MS-PBEl run on intermetallic VW [Fd-3m], under biaxial strain of +1.5% in the (111) plane finished: theoretical band gap = 0.00 eV
HSE12s run on ZrTi2SnS8 [P2/m], -0.75% biaxial strain in the (001) plane finished: theoretical band gap = 0.78 eV
GGA-PBEsol run on In4PSb3 [P3m1], on the lattice of In4AsSb3 finished: theoretical band gap = 0.00 eV
r²SCAN run on intermetallic TaNiGa [F-43m], under biaxial strain of -1% in the (001) plane finished: theoretical band gap = 0.44 eV
DD-RSH-CAM run on ordered Ga0.5Al0.5As [P3m1], under biaxial strain of +0.5% in the (0001) plane finished: theoretical band gap = 1.54 eV
N12 run on yttrium copper manganese germanide YCuMnGe2 [I-4m2] finished: theoretical band gap = 0.00 eV
LDA run on intermetallic Ru2AuGa4 [I4/mmm] finished: theoretical band gap = 0.00 eV
LDA (VWN) run on rubidium fluoride RbF2 [I4/mmm] finished: theoretical band gap = 0.00 eV
MN15-L run on intermetallic NiCu3 [Pm-3m] finished: theoretical band gap = 0.00 eV [experiment: Cu0.75Ni0.25 (alloy, Fm-3m): band gap 0 eV (metallic, no gap)]
HSE run on intermetallic MgYAuGa [F-43m], uniaxially strained by +2% along [110], zero transverse strain finished: theoretical band gap = 0.00 eV
MS0 run on InAl2GaAs2Sb2 [Pm] finished: theoretical band gap = 0.38 eV
PBE0 run on Hf3Ge3N8 [R-3m], under biaxial strain of -3% in the (11-20) plane finished: theoretical band gap = 3.13 eV
TASK run on KNa2MgH5 [Immm] finished: theoretical band gap = 5.63 eV
GW (G₀W₀@r2SCAN) run on barium hexafluorotitanate (BaTiF6) [R-3m], +2.4% [11-20] uniaxial strain finished: theoretical band gap = 8.54 eV
HSE run on Sr3BPO3 [P63/mmc] finished: theoretical band gap = 2.95 eV
HSE run on Ta4WRu [P4/mmm] finished: theoretical band gap = 0.00 eV
r²SCAN run on tetragonal zircon bismuth vanadate [I41/amd] finished: theoretical band gap = 2.84 eV
rev-vdW-DF2 run on niobium molybdenum germanide NbMoGe4 [C2/m] finished: theoretical band gap = 0.00 eV
r²SCAN run on intermetallic Rh2PtCu3 [Amm2], strained +2.25% in shear between [100] and [010] finished: theoretical band gap = 0.00 eV
HSE run on intermetallic BaNiSn3 [I4mm] finished: theoretical band gap = 0.00 eV
HSEsol run on tantalum niobium titanium nitride Ta2NbTiN4 [Pmm2], in the Ta2NbVN4 lattice finished: theoretical band gap = 0.00 eV
r2SCAN0 run on MgZn3Se2Te2 [P3m1], at p = 8 GPa finished: theoretical band gap = 2.99 eV
LDA run on tungsten thiotetrachloride (WSCl4) [P-1], at p = 0.5 GPa finished: theoretical band gap = 1.55 eV
r2SCAN+D4 run on rubidium potassium silver antimonide RbKAgSb [Ama2] finished: theoretical band gap = 1.47 eV
TPSS run on orthorhombic cesium lead bromide, -2.4% [100] uniaxial strain finished: theoretical band gap = 3.00 eV
RS-DDH run on MgSiO3 post-perovskite [Cmcm], +1% uniaxial strain along [010] finished: theoretical band gap = 8.21 eV [experiment: unstrained MgSiO3 (enstatite, Pbca): band gap 8.8 eV (300 K, normal-incidence specular reflectance)]
HSE run on Ba4LaNd3N4 [I4mm] finished: theoretical band gap = 0.00 eV
sX-LDA run on Ti4ZrS5Se5 [P3m1] finished: theoretical band gap = 0.00 eV
HSE run on ilmenite-type ZnGeO3 [R-3] finished: theoretical band gap = 4.42 eV
HSE run on Sn2Ge3SeTe4 [R3m], under biaxial strain of -2.4% in the (11-20) plane finished: theoretical band gap = 0.26 eV
DSH run on LiAgGeO3 [P212121] finished: theoretical band gap = 4.01 eV
SCAN0 run on magnesium hafnium nitride MgHfN2 [I41/amd], +2.4% [100] uniaxial strain finished: theoretical band gap = 2.67 eV